DFT results

Crystal; Space group; Case; Method; Formation energy per atom [eV/atom]
Ni6Ge6H; Cm; no spin; r²SCAN; -0.15
Cl18Er3Na3Sm2; Pm; -; r2SCAN+rVV10; -2.53
AuCu4O10Sc5; C2/m; -; HSE06; -2.49
CuRh3Sn2; P-3m1; -; r²SCAN; -0.36
KCu3Se2; R3m; -; r²SCAN; -0.42
BCl3IK; Cm; -; r2SCAN+rVV10; -1.34
Ba2O5RbTa; I4/mcm; -; r²SCAN; -2.83
Zr3V2As3; P4/nmm; -; r2SCAN+rVV10; -1.06